Simulation summary

| crystal | symmetry | system | functional | computed band gap [eV] |
|---|---|---|---|---|
| ZrW3Si2Ge2 | Pmm2 | - | GGA-PBE | 0.00 |
| PdReTe4 | P-3m1 | under an applied pressure of 6 GPa | LDA | 0.00 |